DFT results

Calculations on AlGa$_4$Ni$_6$Si [I4/mmm, #139] with MACE-MPA-0 (machine-learned potential) yield a lowest optical phonon frequency at Γ (imaginary shown as negative) of 90.57 cm-1.
Calculations on Ag$_2$GeSe$_2$Te [Imm2, #44] with PET-OMAD-S (machine-learned potential) yield a ΔE$_f$ of -0.10 eV atom⁻¹.